Simulation summary

Formula & Symmetry & Case & Functional & Remark & Result \\
\hline
half-Heusler ScRhTe & - & +2.25% biaxial strain in the (001) plane & optB86b-vdW & - & lowest q = 0 optical phonon frequency ν_opt (minus sign if imaginary) 158.2 cm-1 \\
tetragonal W2Al & #140 & - & hybrid DFT (HSE06) & - & lowest q = 0 optical phonon frequency ν_opt (minus sign if imaginary) 97.26 cm-1 \\
rhombohedral CaGeIn4O8 & #160 & - & DFT (PBEsol) & - & lowest q = 0 optical phonon frequency ν_opt (minus sign if imaginary) 88.80 cm-1 \\
tetragonal ordered NiGa0.25Al0.75 & #123 & - & DFT (PBEsol) & - & lowest q = 0 optical phonon frequency ν_opt (minus sign if imaginary) 109.4 cm-1; phonon contribution to the basal-plane electrical resistivity at 300 K 6.718 μΩ·cm; phonon resistivity ρph parallel to c at T = 300 K 7.630 μΩ·cm; λep 0.309; mean free path of electrons at 300 K 14.45 nm \\
orthorhombic WO3 & #60 & - & DFT (PBEsol) & - & lowest q = 0 optical phonon frequency ν_opt (minus sign if imaginary) 26.55 cm-1 \\
tetragonal ordered Mg0.5Zn0.5Se & #122 & - & DFT (PBEsol) & - & lowest q = 0 optical phonon frequency ν_opt (minus sign if imaginary) 67.83 cm-1; average electronic part of the relative permittivity 5.863; isotropic average of the lattice thermal conductivity tensor at 300 K 11.12 W/(m·K); κL (⊥ c, 300 K) 10.89 W/(m·K); lattice thermal conductivity κL along c at 300 K 11.56 W/(m·K); isotropic average of the lattice thermal conductivity tensor at 300 K in the absence of isotopic disorder 11.51 W/(m·K) \\
hexagonal BaCd2 & #191 & - & hybrid DFT (HSE06) & doubtful: it relaxed to a cell whose proportions differ from the given one's by over 8% & lowest q = 0 optical phonon frequency ν_opt (minus sign if imaginary) 74.37 cm-1 \\
rhombohedral Mg2Zn3STe4 & #160 & +0.5% biaxial strain in the (11-20) plane & DFT (PBEsol) & - & lowest q = 0 optical phonon frequency ν_opt (minus sign if imaginary) 28.81 cm-1 \\
tetragonal Mg4LaGa3 & #123 & - & PET-MAD-S 1.6 (machine-learned potential) & - & lowest q = 0 optical phonon frequency ν_opt (minus sign if imaginary) 67.99 cm-1 \\
tetragonal RbTl2NbSe4 & #121 & at 2 GPa & MACE-MPA-0 (machine-learned potential) & - & lowest q = 0 optical phonon frequency ν_opt (minus sign if imaginary) 27.28 cm-1 \\
Zn4TaNbN6 & C2 & - & DFT (r2SCAN) & - & lowest q = 0 optical phonon frequency ν_opt (minus sign if imaginary) 77.33 cm-1; average electronic part of the relative permittivity 7.049; n_avg (long-wavelength limit, mean over directions) 2.655 \\
ZrSn2S4Se2 & Cm & +1.5% biaxial strain in the (010) plane & PET-OMat-S+D3(BJ) (machine-learned potential) & - & lowest q = 0 optical phonon frequency ν_opt (minus sign if imaginary) 40.92 cm-1 \\
tetragonal MoCo & #123 & -2% biaxial strain in the (001) plane & hybrid DFT (HSE06) & - & lowest q = 0 optical phonon frequency ν_opt (minus sign if imaginary) 179.6 cm-1 \\
monoclinic BaAu2SnTe2Se2 & #5 & - & hybrid DFT (HSE06) & - & lowest q = 0 optical phonon frequency ν_opt (minus sign if imaginary) 27.16 cm-1 \\
c-Zr3N4 & I-43d & -1% biaxial strain in the (001) plane & PET-OMat-S (machine-learned potential) & - & lowest q = 0 optical phonon frequency ν_opt (minus sign if imaginary) 123.3 cm-1 \\
tetragonal ordered AlP0.25Sb0.75 & #121 & on the lattice of Al4AsSb3 & DFT-LDA & - & lowest q = 0 optical phonon frequency ν_opt (minus sign if imaginary) 78.75 cm-1 \\
rhombohedral CdCrF6 & #148 & - & DFT (r2SCAN) & - & lowest q = 0 optical phonon frequency ν_opt (minus sign if imaginary) 116.0 cm-1 \\
monoclinic Ca2MgB2O6 & #12 & - & PET-OMat-S (machine-learned potential) & - & lowest q = 0 optical phonon frequency ν_opt (minus sign if imaginary) 84.93 cm-1 \\
tetragonal ordered Sn0.5Ge0.5O & #129 & - & rev-vdW-DF2 & - & lowest q = 0 optical phonon frequency ν_opt (minus sign if imaginary) -192.5 cm-1 \\
black P & Cmce & -2.25% uniaxial strain along [100], other dimensions held & DFT-LDA & - & lowest q = 0 optical phonon frequency ν_opt (minus sign if imaginary) 107.1 cm-1 \\
monoclinic Ti2W2C3 & #12 & - & hybrid DFT (HSE06) & - & lowest q = 0 optical phonon frequency ν_opt (minus sign if imaginary) 138.7 cm-1 \\
tetragonal NiAgIn4 & #123 & at 3 GPa & DFT (r2SCAN) & - & lowest q = 0 optical phonon frequency ν_opt (minus sign if imaginary) 78.46 cm-1 \\
trigonal In2BP2Sb & #156 & - & DFT (PBEsol) & - & lowest q = 0 optical phonon frequency ν_opt (minus sign if imaginary) 16.37 cm-1 \\
cubic CaTiO3 & #221 & - & DFT (r2SCAN) & - & lowest q = 0 optical phonon frequency ν_opt (minus sign if imaginary) -130.0 cm-1 \\
orthorhombic PdNO2F6 & #65 & at 1.5 GPa & rVV10 & - & lowest q = 0 optical phonon frequency ν_opt (minus sign if imaginary) -33.03 cm-1 \\
hexagonal KTaSe2 & #187 & - & DFT (r2SCAN) & - & lowest q = 0 optical phonon frequency ν_opt (minus sign if imaginary) 103.9 cm-1; isotropic average of the lattice thermal conductivity tensor at 300 K 6.601 W/(m·K); κL (⊥ c, 300 K) 7.953 W/(m·K); lattice thermal conductivity κL along c at 300 K 3.897 W/(m·K); isotropic average of the lattice thermal conductivity tensor at 300 K in the absence of isotopic disorder 6.726 W/(m·K) \\
tetragonal Ca3MgCu2 & #123 & - & hybrid DFT (HSE06) & - & lowest q = 0 optical phonon frequency ν_opt (minus sign if imaginary) 66.94 cm-1 \\
hexagonal YGaAlN3 & #186 & - & PET-MAD-S 1.6 (machine-learned potential) & - & lowest q = 0 optical phonon frequency ν_opt (minus sign if imaginary) 15.39 cm-1; isotropic average of the lattice thermal conductivity tensor at 300 K 28.60 W/(m·K); κL (⊥ c, 300 K) 36.82 W/(m·K); lattice thermal conductivity κL along c at 300 K 12.14 W/(m·K); isotropic average of the lattice thermal conductivity tensor at 300 K in the absence of isotopic disorder 29.08 W/(m·K) \\
cubic ZrAuZn2 & #216 & - & DFT (PBEsol) & - & lowest q = 0 optical phonon frequency ν_opt (minus sign if imaginary) 116.7 cm-1; λep 0.695; mean free path of electrons at 300 K 3.724 nm \\
cubic CdO2 & - & -3.6% biaxial strain in the (110) plane, other dimensions held & DFT (PBEsol) & - & lowest q = 0 optical phonon frequency ν_opt (minus sign if imaginary) 64.44 cm-1; average electronic part of the relative permittivity 4.452; n_avg (long-wavelength limit, mean over directions) 2.110 \\
tetragonal TaHfRu6 & #123 & - & PET-OMAD-S (machine-learned potential) & - & lowest q = 0 optical phonon frequency ν_opt (minus sign if imaginary) 90.96 cm-1 \\
monoclinic CaTl2I4 & #12 & -3.6% uniaxial strain along [010] & DFT (PBEsol) & - & lowest q = 0 optical phonon frequency ν_opt (minus sign if imaginary) 22.73 cm-1; average electronic part of the relative permittivity 4.844; n_avg (long-wavelength limit, mean over directions) 2.201 \\